Cr₂MoV (space group Fm3̄m, cubic) by r2SCAN meta-GGA => Im ε_inter at ħω = 3 eV 32, Im ε_inter at ħω = 5 eV 14
Al₆Mn₆Y (space group Imm2, orthorhombic) by r2SCAN meta-GGA => modulus of elasticity in shear 78.8 GPa, modulus of elasticity 182 GPa, Poisson ratio (ν) 0.15, D_calc 4.75 g/cc, bulk modulus of elasticity 87.4 GPa, universal elastic anisotropy index 0.12